| Formula | Space group | System | Theory | Remark | Isotropic hyperfine coupling constant of ⁶⁷Zn [MHz] | Axial hyperfine parameter b(⁶⁷Zn) (where A∥ = a + 2b) [MHz] |
|---|---|---|---|---|---|---|
| ZnO | - | vacancy on the Zn sublattice neighboring the H interstitial, charge 0, spin 1/2, about C1 symmetry, nucleus: Zn with 4 O at 1.93 to 2.01 Å, 2.01 Å from the atom with the most spin | PBEsol on HSE06 geometries | the isotropic part lacks core polarization | -12.1 | 2.38 |
| InGaZnO₄ | P2/m, #10 | Ga antisite on the Zn site neighboring a Zn antisite on the Ga site, Ga and Zn ordered in rows, charge +1, spin 1/2, about C1 symmetry, nucleus: Zn with 4 O at 1.95 to 2.04 Å, 2.04 Å from the atom with the most spin | DD-PBE0 on HSE06 geometries | the isotropic part lacks core polarization | -14.3 | -1.06 |
| bixbyite In₂O₃ | - | Zn substituting for In neighboring a vacancy on the In sublattice, charge -1, spin 1/2, on the In site with 6 O at a mean 2.18 Å and the In site with 6 O at a mean 2.19 Å, about C1 symmetry, nucleus: Zn with 5 O at 2.04 to 2.17 Å, part of the defect, 2.73 Å from the atom with the most spin | DD-PBE0 on HSE06 geometries | the isotropic part lacks core polarization | -2.15 | 0.30 |